First-principles data

At the r2SCAN meta-GGA level, an O atom (bonded to 3 In and 1 Ga; 3.65 Å from the defect) at an O vacancy (charge 0; the missing O was bonded to 1 In and 3 Zn; nearest metals In at 1.6 Å, Zn at 1.8 Å, Zn at 2.2 Å, Zn at 2.6 Å and In at 3.2 Å) in amorphous InGaZnO4 (a-InGaZnO4) (remark: not checked against measurements; a learned potential made the glass; with the core hole its sign may differ) shows an initial-state O 1s binding energy relative to the average for oxygen in the defect-free film of -0.20 eV and an initial-state O 1s core-level binding energy shift relative to the same atom in the defect-free structure of -0.07 eV.
According to r2SCAN+rVV10//rev-vdW-DF2, the reaction CH3C(O)CHCCH2* → CH3C(CH)O* + CH2C* on Si-terminated NiSi2(111) (remark: the same calculation in rev-vdW-DF2 missed its lab check) has an activation barrier relative to the adsorbed reactant of 1.53 eV and an apparent activation barrier, referenced to the gas-phase reactant of -1.66 eV.
At the r2SCAN meta-GGA level, an O vacancy near the interface of amorphous Al2O3 on amorphous In3GaZn2O8 (1.1 Å into the amorphous In3GaZn2O8 from interface 1, at a site bonded to 1 Ga + 1 In + 1 Zn) (remark: one site in one model; shallow levels aren't counted; a lower structure may be missing) shows a lowest-formation-energy charge state across the whole amorphous In3GaZn2O8 band gap of 2 e.
According to r2SCAN-D4/SMD//B3LYP-D4 with no outer waters, the aqueous conversion of [La(OH)3(H2O)4] (roughly pentagonal bipyramidal, singlet) to [La(OH)3(H2O)] (tetrahedral, singlet) (balanced by liquid water) (remark: not checked against measurements) has a standard Gibbs energy change (ΔG°, 25 °C) of -9.0 kJ mol⁻¹.
At the optB88-vdW//rev-vdW-DF2 level, Al(CH3CH(CH2)CH3)Br adsorbed on Al-terminated Al3Ti(110) (remark: the same calculation in rev-vdW-DF2 missed its lab check) shows an energy of formation from Al(s), HBr(g), CH4(g) and H2(g) of -0.13 eV.
At the r2SCAN on r2SCAN+rVV10 geometries level, an O atom (in CH2O; bonded to C, and to 2 Ru of the surface) of the adsorbed product of the step OMe* → H2C=O* + H* (earlier: OMe is adsorbed alone) on pristine Ru(0001) (surface coverage 0.99 nm⁻²) (remark: the product may have lower forms) shows a ground-state q_Bader(O) of -1.01 e, a Bader charge of O with the core hole (hole charge included) of -0.70 e and a gain in QTAIM electron population of the adsorbate due to the core hole (exaggerates the charge transfer) of 0.74.
According to B2GP-PLYP-D3(BJ)//ωB97X-D3(BJ), the gas-phase dissociative electron attachment e⁻ + C4F10 → n-C4F9 + F⁻ (parent molecule: decafluorobutane) (remark: not checked against measurements) has a 0 K thermochemical threshold energy of 1.81 eV.
According to HISS, V_O near the orthorhombic Hf0.5Zr0.5O2(100)/amorphous SiO2 interface (1.8 Å into the amorphous SiO2 from interface 1, total charge 0, reaction: Si-Si + H2O → Si-OH + H-Si) (remark: one path at one site in one model; not checked against measurements) has an IS energy referenced to the separated reactants, neutral site and gas-phase H2O of -0.59 eV, a saddle-point energy relative to the neutral site and H2O at infinite separation of 1.71 eV and a final-state energy on the reaction path, measured from the unreacted neutral site and isolated H2O of -0.34 eV.
According to PBE0-D3(BJ)/SMD//B3LYP-D4, HF attack on the germanium model cluster GeH2(OH)-GeH3 with Ge–Ge bond rupture in aqueous solution (associative pathway, 3 additional explicit waters, etchant concentration 1 mol/L) (remark: this method missed its lab check; in ωB97M-V/SMD it lies below a neighboring minimum, so is no barrier from that side) has a Gibbs free energy of TS3 (2 H transfers) relative to the separated reactants at 25 °C of 132.6 kJ mol⁻¹.
According to ωB97M-V//ωB97X-D3(BJ), e + CHF2OCH3 → F + CH3OCHF+ + 2e (dissociative ionization, gas phase) (parent molecule: difluoromethyl methyl ether) has a 0 K thermochemical threshold energy of 12.10 eV.
At the LAK ΔSCF on r2SCAN geometries level, a Zn atom (neighbours O at 1.94, 1.95 and 2.03 Å; H at 1.61 Å; nearest metal Ga at 3.05 Å; 1.61 Å from the defect) at an O vacancy holding one H (charge +1; as H on metal; the missing O was bonded to 2 Ga and 1 Zn; nearest metals Zn at 1.9 Å, Ga at 2.1 Å, Ga at 2.2 Å, Ga at 3.2 Å and Zn at 3.2 Å) in a-Ga-Zn-O (cation ratio Ga:Zn = 1:1) (remark: not checked against measurements; a learned potential made the glass; without the cell's charged background, about 0.2 eV higher per unit of positive charge) shows a Zn 2p core-level shift (CLS) from the mean Zn binding energy in the pristine film of -0.05 eV.
At the rev-vdW-DF2 level, adsorbed PF3 on Al/Ir-terminated IrAl(110) shows a shortest P–Ir bond length between adsorbate and surface of 2.17 Å and a maximum F–P bond distance in the adsorbate of 1.58 Å.
At the ωB97M-V//ωB97X-D3(BJ) level, the gas-phase dissociative electron attachment e⁻ + SiMe3Br → SiMe2Br⁻ + CH3 (remark: not checked against measurements) shows a 0 K thermochemical threshold energy of 2.27 eV.
According to ωB97M-V//ωB97X-D3(BJ), gaseous MoCl4(NEt2) (name: tetrachloro(diethylamido)molybdenum) has a Mo 4d contribution to the orbital occupied by the extra electron at the optimized anion geometry of 69 %, a Cl 3p contribution to the orbital occupied by the extra electron at the optimized anion geometry of 28 % and an rms radius of the added electron's orbital at the anion equilibrium geometry of 1.6 Å.
According to ωB97M-V//PBE0-D3(BJ), the gas-phase reaction SiH2Cl2 + NH3 → SiHCl2(NH2) + H2 has an enthalpy change of the reaction at 298 K of -60.0 kJ mol⁻¹, a ΔG (298 K, 1 bar) of -56 kJ mol⁻¹, a ΔG (500 K, 1 bar) of -54 kJ mol⁻¹ and a ΔG (700 K, 1 bar) of -53 kJ mol⁻¹.
According to PBE0-D3(BJ)//ωB97X-D3(BJ), the gas-phase dissociation In(OH2) → In + H2O (remark: not checked against measurements) has a 0 K bond dissociation energy of 0.13 eV.
At the LC-ωPBE-D3(BJ)/SMD//B3LYP-D4 with no outer waters level, the aqueous conversion of [Ca(HO2)(OH)(H2O)5] (distorted pentagonal bipyramidal, singlet, ligand bound by 1 OH, protonated at coordinated O) to [Ca(HO2)(OH)(H2O)6] (square antiprismatic, singlet, ligand bound by 1 O, protonated at O) (balanced by liquid water; ligand, in any protonation state: peroxide) (remark: not checked against measurements) shows a standard Gibbs energy change (ΔG°, 25 °C) of 22.1 kJ mol⁻¹.
According to DFT-LDA, wz-GaN with a cation-site Dy concentration of 4.17% (cell and ions relaxed to zero stress, one Ga46Dy2N48 SQS cell, single ferroelectric domain) (remark: not checked against measurements) has an elastic tensor component C11 of 344 GPa, an elastic tensor component C12 of 137 GPa, an elastic tensor component C13 of 107 GPa, an elastic tensor component C33 of 373 GPa and an elastic tensor component C44 of 89 GPa.
According to LAK ΔSCF on r2SCAN geometries, a Zn atom (with a share of the trapped electrons; neighbours O at 1.95, 2.05 and 2.42 Å; nearest metal In at 2.73 Å; 3.73 Å from the defect) at interstitial H (charge -1; as a hydroxyl; nearest metals Ga at 2.3 Å, Ga at 2.8 Å, In at 2.9 Å, Zn at 2.9 Å and In at 3.3 Å) in a-InGaZnO (In:Ga:Zn = 2:2:1) (remark: not checked against measurements; a learned potential made the glass; metals trap two of the electrons, and in HSE06 such forms are almost never as stable as charge +1; includes a lasting rearrangement of the glass; without the cell's charged background, about 0.2 eV higher per unit of positive charge) has a Zn 2p core-level shift (CLS) from the mean Zn binding energy in the pristine film of -0.32 eV.
According to rev-vdW-DF2, MoOCl4 adsorbed on Mo(110) with an O precoverage of 6.2 nm⁻² (surface cell area 1.12 nm²) (remark: an adsorbed state may be short-lived; it may split as it lands) has a net Bader charge of the adsorbate of -2.02 e, a change in work function due to adsorption of 0.71 eV and a highest harmonic wavenumber of the adsorbate of 442 1/cm.
According to LC-ωPBE-D3(BJ)/SMD//B3LYP-D4, the aqueous cleavage of the Si-O bond of Si(OSi(OH)3)F2-OSi(OH)3 (a cluster model of SiO2) by HF with H3O⁺ (3 further explicit waters, etchant at 1 mol/L, its parts already together, associative path) (remark: this method missed its lab check) has a Gibbs free energy barrier at 25 °C (largest rise from the reactants or any preceding minimum) of 52.1 kJ mol⁻¹ and a log10 k (Eyring, per bond, k in s⁻¹, 25 °C, 1 M preassociated etchant) of 3.7.
According to r2SCAN meta-GGA, the Pt_{Si} defect in diamond cubic Si (uncharged) (remark: rough, as its electronic state depends on the k-points; rough, as an atom is too loosely held to be harmonic) has a smallest eigenvalue of the on-site force-constant matrix of Pt of 13.0 eV/Å², an intermediate principal value of the onsite force-constant tensor Φ_ii of the platinum atom of 13.0 eV/Å² and an on-site spring constant k_max of platinum in the direction of greatest stiffness of 18.5 eV/Å².
According to ωB97M-V//ωB97X-D3(BJ), gaseous HfOI2 (name: diiodooxohafnium) has a contribution of iodine 5p atomic orbitals to the molecular orbital that loses an electron on vertical ionization of 90 %, a contribution of oxygen 2p atomic orbitals to the molecular orbital that loses an electron on vertical ionization of 9 % and an RMS radius of the orbital vacated by vertical ionization of 2.3 Å.
According to ωB97M-V//ωB97X-D3(BJ), gaseous SiMe2(NH2)2 (name: diaminodimethylsilane) has a contribution of nitrogen 2p atomic orbitals to the molecular orbital that loses an electron on vertical ionization of 64 %, a contribution of carbon 2p atomic orbitals to the molecular orbital that loses an electron on vertical ionization of 26 % and an RMS radius of the orbital vacated by vertical ionization of 2.0 Å.